{"compound": "ZrO₂(001) (monoclinic, clean surface)", "system": "ordered monolayer of the carboxylic acid C13H26O2 (R-COOH → RCOO* + H*, R = dodecyl, H* on a surface anion), 3.73 molecules/nm², 1 per cell", "method": "BEEF-vdW on rev-vdW-DF2 geometries", "remark": "this kind of calculation missed its lab check; such changes were mostly too negative; the surface may rebuild to a lower form; includes a rearrangement of the surface", "change in work function on coating (the step in the vacuum level, with no band bending) [eV]": -1.41}
{"compound": "clean (100) facet of MgO", "system": "ordered monolayer of the phosphonic acid C6H7O3P (R-PO(OH)2 → RPO3H* + H*, R = phenyl, H* on a surface anion), 4.55 molecules/nm², 2 per cell", "method": "optB88-vdW on rev-vdW-DF2 geometries", "remark": "this kind of calculation missed its lab check; such changes were mostly too negative; protons moved, so the layer isn't quite the equation's product; the molecules pull a cation off the surface, and may etch it", "change in work function on coating (the step in the vacuum level, with no band bending) [eV]": -0.83}
{"compound": "theta-TaN(0001) terminated by Ta", "system": "ordered monolayer of the carboxylic acid C19H38O2 (R-COOH → RCOO* + ½ H2, R = octadecyl), 5.38 molecules/nm², 2 per cell", "method": "optB88-vdW on rev-vdW-DF2 geometries", "remark": "this kind of calculation missed its lab check; such changes were mostly too negative; noisy by about 0.05 eV; a carboxylate has bent over, and binds through its carbon too", "change in work function on coating [eV]": -1.64}
{"compound": "bare monoclinic HfO2(001)", "system": "ordered monolayer of the carboxylic acid C12H25NO2 (R-COOH → RCOO* + H*, R = 11-aminoundecyl, H* on a surface anion), 3.79 molecules per nm², 1 per cell", "method": "optB88-vdW on rev-vdW-DF2 geometries", "remark": "this kind of calculation missed its lab check; such changes were mostly too negative; the surface may rebuild to a lower form; includes a rearrangement of the surface", "change in work function on coating (the step in the vacuum level, with no band bending) [eV]": -2.79}
{"compound": "clean rutile SnO₂(110)", "system": "ordered monolayer of the thiol C7H8S (R-SH → RS* + H*, R = benzyl, H* on a surface anion), 3.11 molecules/nm², 2 per cell", "method": "r²SCAN+rVV10 on rev-vdW-DF2 geometries", "remark": "this kind of calculation missed its lab check; sensitive to the slab's thickness; such changes were mostly too negative", "change in work function on coating (the step in the vacuum level, with no band bending) [eV]": -1.31}
{"compound": "bare tetragonal SrTiO3(001), TiO2-ended", "system": "ordered monolayer of the sulfonic acid C6H6O3S (R-SO3H → RSO3* + H*, R = phenyl, H* on a surface anion), 3.3 molecules/nm², 1 per cell", "method": "r²SCAN+rVV10 on rev-vdW-DF2 geometries", "remark": "this kind of calculation missed its lab check; such changes were mostly too negative", "change in work function on coating (the step in the vacuum level, with no band bending) [eV]": -1.00}
{"compound": "clean Ti(0001)", "system": "ordered monolayer of the amine C10H6F17N (R-NH2 → RNH2*, R = 1H,1H,2H,2H-perfluorodecyl), 2.69 molecules/nm², 1 per cell", "method": "BEEF-vdW on rev-vdW-DF2 geometries", "remark": "this kind of calculation missed its lab check; r2SCAN+rVV10's magnetism here may be an artefact; such changes were mostly too negative; without spin, though the layer may be magnetic", "change in work function on coating [eV]": -1.03}
{"compound": "clean Co(0001)", "system": "ordered monolayer of the phosphonic acid C12H11O3P (R-PO(OH)2 → RPO3H* + ½ H2, R = biphenyl-4-yl), 4.76 molecules/nm², 2 per cell", "method": "BEEF-vdW on rev-vdW-DF2 geometries", "remark": "this kind of calculation missed its lab check; such changes were mostly too negative", "change in work function on coating [eV]": -2.42}
{"compound": "clean Au(111)", "system": "ordered monolayer of the alkyne C12H5F17 (R-C≡CH → RCC* + ½ H2, R = 1H,1H,2H,2H-perfluorodecyl), 2.75 molecules/nm², 1 per cell", "method": "r²SCAN+rVV10 on rev-vdW-DF2 geometries", "remark": "this kind of calculation missed its lab check; such changes were mostly too negative; without the herringbone reconstruction", "change in work function on coating [eV]": -0.32}
{"compound": "clean (111) facet of Cu₂O", "system": "ordered monolayer of the carboxylic acid C5H10O2 (R-COOH → RCOO* + H*, R = butyl, H* on a surface anion), 4.84 molecules/nm², 3 per cell", "method": "r²SCAN+rVV10 on rev-vdW-DF2 geometries", "remark": "this kind of calculation missed its lab check; such changes were mostly too negative; a non-stoichiometric surface may be more stable; not every molecule is bonded to the surface; protons moved, so the layer isn't quite the equation's product; includes a rearrangement of the surface", "change in work function on coating (the step in the vacuum level, with no band bending) [eV]": -1.59}
{"compound": "clean Ru(101̄0)", "system": "ordered monolayer of the phosphonic acid C8H19O3P (R-PO(OH)2 → RPO3H* + ½ H2, R = octyl), 3.49 molecules/nm², 2 per cell", "method": "rev-vdW-DF2", "remark": "this kind of calculation missed its lab check; such changes were mostly too negative", "change in work function on coating [eV]": -1.26}
{"compound": "clean Ta(110)", "system": "ordered monolayer of the carboxylic acid C13H10O2 (R-COOH → RCOO* + ½ H2, R = biphenyl-4-yl), 3.72 molecules/nm², 2 per cell", "method": "BEEF-vdW on rev-vdW-DF2 geometries", "remark": "this kind of calculation missed its lab check; such changes were mostly too negative; a carboxylate has bent over, and binds through its carbon too", "change in work function on coating [eV]": -1.17}